First-principles data

Within r2SCAN meta-GGA, the (11-20) Co1 Ni2 Ru1 surface (P-6m2, #187) (film thickness 5.1 Å) (remark: doubtful) is found to have a work function of 4.36 eV.
Within HISS, a (110)-oriented film of Mn1 N3 Sr1 Zr1 (with a thickness of about 9 Å, orientation given in the ordered crystal's own axes) is found to have a net moment of 0.28 μB per atom.
Al3 Ca2 Ga1 Mg10 (C2, #5) was studied in PET-OMat-S (machine-learned potential), where its shear modulus (Hill average) equals 14.92 GPa, its Young's modulus (Hill average) equals 38.68 GPa, its highest zone-centre vibration of the computed cell equals 303.3 cm⁻¹, its Poisson's ratio (Hill average) equals 0.296, its longitudinal speed of sound in a polycrystal equals 4.981 km/s and its transverse speed of sound in a polycrystal equals 2.681 km/s.
Within HSE06 hybrid DFT, the (0 0 1) Ge1 Mg1 Sr1 surface (Pnma, #62) (film thickness 8.5 Å) is found to have a surface energy of 0.73 J/m².
Within DFT-LDA, Bi2 Sb2 Se1 Te5 (P2/m, #10) is found to have an onset of strong absorption (10 per μm) of 0.959 eV, a reflectance at 589 nm of 70.22 %, a refractive index at 589 nm of 5.034, a refractive index at 193 nm of 1.529 and an extinction coefficient at 193 nm of 1.236.
Within HISS, the (11-20) surface of MgSnCoF6 (P312) (5.3 Å film) is found to have a largest spin moment on one atom of 2.674 μB.
Within DFT (PBEsol), At1 Ba1 Bi1 Sr1 (R3m, #160) is found to have a hole mass (harmonic mean over directions) of 0.324 m_e, a shear modulus (Hill average) of 12.03 GPa, a Young's modulus (Hill average) of 30.49 GPa, an elastic constant C11 of 41.11 GPa and an elastic constant C12 of 13.78 GPa.
Within r2SCAN meta-GGA, the (0 1 0) Ir5 Rh4 surface (Immm, #71) (film thickness 8.1 Å) is found to have a density of states within about 0.2 eV of the Fermi level of 1.320 states/eV per atom.
Within rSCAN, Bi1 In1 La1 Se4 Tl1 (P2/m, #10) (remark: doubtful: it includes the strain energy of another functional's geometry) is found to have an energy of mixing from LaIn2BiSe4 and LaTl2BiSe4 in the P2/m structure of 5.216 meV/atom.
Within optB88-vdW, the (1 0 0) Pt7 Si2 Zr1 surface (I4/mmm, #139) (film thickness 6.0 Å) is found to have a density of states within about 0.2 eV of the Fermi level of 0.590 states/eV per atom.
The point defect Ni_Mo in A15 Mo3Pt (Pm-3n, #223) (on 1 of 24 sublattice sites) was studied in PET-OMat-S (machine-learned potential), where its substitution energy equals 0.52 eV.
Within r2SCAN meta-GGA, the (001) surface of RaAg2SiSe4 (I222) (4.2 Å film) is found to have an ionization potential of 5.50 eV.
Cd substituting for Al in TiFe2Al (P4/mmm) (25% Cd) was studied in DFT-LDA (remark: doubtful: the average over energy may be far from the value at the Fermi level itself, and can even change the other way), where its spin polarisation near the Fermi level equals -45.89 %.
Ag1 In1 Pt1 Sc1 (F-43m, #216) was studied in PET-MAD-S 1.6 (machine-learned potential), where its volume equals 18.1 Å³ per atom.
The point defect Fe_Ge (site 2 of 2) in ordered Sn0.25Ge0.75O2 (C2/m, #12) (on 1 of 9 sublattice sites) was studied in r2SCAN+rVV10 (remark: doubtful: it includes the strain energy of another functional's geometry), where its substitution energy equals 1.82 eV.
The point defect Mg_Al in Al1 In2 Sb3 (P1, #1) (on 1 of 6 sublattice sites) was studied in DFT (PBEsol), where its substitution energy equals -0.56 eV.
The neutral point defect V_Ag (site 2 of 2) in Ag2 Ge1 Hg1 Te4 (I-4, #82) (32-atom supercell, referenced to the pure elements) was studied in r2SCAN meta-GGA, where its defect formation energy equals 0.62 eV.
Pd1 Rh2 Ti1 (P4/mmm, #123) was studied in GAM, where its density of states within about 0.4 eV of the Fermi level equals 0.964 states/eV per atom.
Within DFT-LDA, a (10-10)-oriented film of B2 Fe1 (approximately 10 Å thick, with Mn on the outermost Fe sites) is found to have a density of states within about 0.2 eV of the Fermi level of 0.424 states/eV per atom, a spin polarisation near the Fermi level of -1.71 % and a largest spin moment on one atom of 0.279 μB.
Within DFT (PBEsol), the neutral point defect V_In (site 2 of 5) in ordered InAs0.2Sb0.8 (Cm, #8) (30-atom supercell, referenced to the pure elements) (remark: doubtful) is found to have a defect formation energy of 2.18 eV.
the (11-20) Pb4 Se1 Sn1 Te4 surface (R-3m, #166) (film thickness 4.5 Å) was studied in HSE06 hybrid DFT, where its electron affinity equals 3.34 eV.
Within r2SCAN meta-GGA, the (101) surface of Sc2HfRu3 (P4/mmm) (9.1 Å film) is found to have a theoretical band gap of 0.00 eV.
the (1 0 0) Cs1 Cu1 S1 surface (Cmcm, #63) (film thickness 10.5 Å) was studied in PET-OMat-S (machine-learned potential), where its surface energy equals 0.23 J/m².
Within r2SCAN meta-GGA, ordered In2Se0.75S0.25 (Cm, #8) is found to have a density of states within about 0.4 eV of the Fermi level of 0.242 states/eV per atom, a highest zone-centre vibration of the computed cell of 161.8 cm⁻¹ and an energy of mixing from In2Se and In2S in the Cmcm structure of 2.585 meV/atom.
Within HSE06 hybrid DFT, the point defect Ir_Nb (6-fold site) in hexagonal perovskite Ba5Nb4O15 (on 1 of 4 sublattice sites) (remark: doubtful: it includes the strain energy of another functional's geometry) is found to have a substitution energy of 8.74 eV.
the (0 1 0) Hg4 Mg1 Se1 Te4 surface (Imm2, #44) (film thickness 6.8 Å) was studied in DFT-LDA, where its ionization potential equals 5.09 eV.
IrPtPd2Ge4 (Pm) was studied in r2SCAN meta-GGA, where its transverse speed of sound in a polycrystal equals 2.409 km/s and its elastic Debye temperature equals 318.6 K.
Bi3 Hf1 (Cmcm, #63) was studied in HSE06 hybrid DFT, where its energy of formation equals -0.10 eV per atom.
Li1 Mo1 S2 (P-1, #2) was studied in r2SCAN meta-GGA, where its lattice constant a equals 6.263 Å, its lattice constant b equals 6.645 Å and its lattice constant c equals 6.775 Å.
Within r2SCAN+D3(BJ)-ATM, a neutral B interstitial in Ta3Ru4Cu (Pmmm) (32-atom cell) is found to have a density of states within about 0.4 eV of the Fermi level of 0.506 states/eV per atom.
Within GW (G₀W₀@PBEsol), the (0 1 0) Se2 Te1 Y2 surface (Immm, #71) (film thickness 8.4 Å) is found to have a theoretical smallest direct gap of 3.216 eV.
Within HISS, the (0 0 1) Be1 Li1 N1 surface (P21/c, #14) (film thickness 4.7 Å) is found to have a theoretical band gap of 2.61 eV.